Crystal, Space group, Case, Theory, Remark, Result
KSr2BiO5, Immm, -, r²SCAN+D4, doubtful, hole eff. mass (directional harmonic avg.) 2.436 m_0
Cu3O4Sr, "Cmmm, orthorhombic", "indium substitutional on copper (site 1 of 2), 1 of 12 replaced", r²SCAN, doubtful, net spin magnetisation per cell 4.056 μ_B